Computed values

GGA-PBEsol predicts that CsGeI2Br (#47) (+1% biaxial strain in the (001) plane) has a lattice parameter a of 4.379 Å, a b-axis lattice constant of 5.470 Å, a lattice parameter c of 7.923 Å, a mass per unit volume of 4.718 g/cm³, an average nearest-neighbour interatomic distance of 3.088 Å and a smallest first-neighbour distance of cesium of 3.961 Å.
GGA-PBEsol predicts that MoHfN2 (#123) (on the lattice of TiMoN2) has a B0 of 487 GPa.